Simulation summary

| Formula | Space group | Theory | Result |
|---|---|---|---|
| Mg2NiIrGe2 | Ibam | r2SCAN meta-GGA | ε_2^inter(3 eV) 8.2; ε_2^inter(5 eV) 8.5 |
| Sc3MgAu4 | R-3m | r2SCAN meta-GGA | ε_2^inter(0.5 eV) 100; ε_2^inter(0.75 eV) 45; ε_2^inter(1 eV) 24; ε_2^inter(1.25 eV) 13; ε_2^inter(1.5 eV) 8.9; ε_2^inter(2 eV) 6.1 |
| SrCa | P4/nmm | r2SCAN meta-GGA | ε_2^inter(3 eV) 2.1; ε_2^inter(5 eV) 2.1 |
| Ti2TaSe6 | P-31m | r2SCAN+rVV10 | ε_2^inter(0.5 eV) 13; ε_2^inter(0.75 eV) 11; ε_2^inter(1 eV) 13; ε_2^inter(1.25 eV) 14; ε_2^inter(1.5 eV) 15; ε_2^inter(2 eV) 7.9 |
| TiMo2Ge6 | C222 | r2SCAN meta-GGA | ε_2^inter(0.5 eV) 48; ε_2^inter(0.75 eV) 35; ε_2^inter(1 eV) 19; ε_2^inter(1.25 eV) 24; ε_2^inter(1.5 eV) 30; ε_2^inter(2 eV) 30 |
| La2CuGa3 | Fmmm | r2SCAN meta-GGA | ε_2^inter(0.5 eV) 73; ε_2^inter(0.75 eV) 34; ε_2^inter(1 eV) 24; ε_2^inter(1.25 eV) 21; ε_2^inter(1.5 eV) 13; ε_2^inter(2 eV) 14 |
| BaRuRhGe2 | I-4m2 | r2SCAN meta-GGA | ε_2^inter(3 eV) 13; ε_2^inter(5 eV) 5.5 |
| Nb3Mo4Cr | P4/mmm | r2SCAN meta-GGA | ε_2^inter(3 eV) 20; ε_2^inter(5 eV) 17 |
| Ti4Mo3Ni | Pmmm | r2SCAN meta-GGA | ε_2^inter(0.5 eV) 119; ε_2^inter(0.75 eV) 69; ε_2^inter(1 eV) 53; ε_2^inter(1.25 eV) 34; ε_2^inter(1.5 eV) 23; ε_2^inter(2 eV) 21 |
| La2Ru3Si | R-3m | r2SCAN meta-GGA | ε_2^inter(0.5 eV) 80; ε_2^inter(0.75 eV) 61; ε_2^inter(1 eV) 47; ε_2^inter(1.25 eV) 39; ε_2^inter(1.5 eV) 39; ε_2^inter(2 eV) 23 |
| La2Ir4GaGe3 | P-4m2 | r2SCAN meta-GGA | ε_2^inter(3 eV) 14; ε_2^inter(5 eV) 9.7 |
| SrPdAs | I41md | r2SCAN meta-GGA | ε_2^inter(0.5 eV) 33; ε_2^inter(0.75 eV) 11; ε_2^inter(1 eV) 13; ε_2^inter(1.25 eV) 7.2; ε_2^inter(1.5 eV) 9.0; ε_2^inter(2 eV) 13 |
| Y4Ge3Si | Pmm2 | r2SCAN meta-GGA | ε_2^inter(0.5 eV) 8.9; ε_2^inter(0.75 eV) 20; ε_2^inter(1 eV) 23; ε_2^inter(1.25 eV) 15; ε_2^inter(1.5 eV) 13; ε_2^inter(2 eV) 12 |
| TaNbW | Cmcm | r2SCAN meta-GGA | ε_2^inter(3 eV) 20; ε_2^inter(5 eV) 21 |
| DyAu2Al2 | P4/nmm | r2SCAN meta-GGA | ε_2^inter(0.5 eV) 53; ε_2^inter(0.75 eV) 30; ε_2^inter(1 eV) 26; ε_2^inter(1.25 eV) 23; ε_2^inter(1.5 eV) 19; ε_2^inter(2 eV) 11 |
| Y3IrS2 | I4/mmm | r2SCAN meta-GGA | ε_2^inter(3 eV) 8.9; ε_2^inter(5 eV) 7.3 |